Simulation summary

* Ag1 Au1 Ba2 Bi2 (P-6m2): DFT-PBE ΔHf -0.75 eV/atom
* Ni1 Sb2 Sn1 (R3m): DFT (LDA) ΔHf 0.11 eV/atom
* Hf2TiS3Se3 (P3m1): PBE+D3(BJ) ΔHf -1.41 eV/atom
* ordered PbTe₀.₂₅S₀.₇₅ (Pm-3m): DFT-PBEsol ΔHf -0.44 eV/atom
* ordered ScAl₀.₅Ga₀.₅O₃ (Cm): SevenNet-l3i5 (machine-learned potential) ΔHf -2.98 eV/atom
* K3LiGe4 (Pnma): DFT-PBE (remark: doubtful: it includes the strain energy of another functional's geometry) ΔHf -0.30 eV/atom
* ordered InAl₀.₅Ga₀.₅S₃ (R3): PET-OMAD-S (machine-learned potential) ΔHf -0.68 eV/atom
* Ti₂AlN MAX phase: MACE-MPA-0 (machine-learned potential) ΔHf -1.20 eV/atom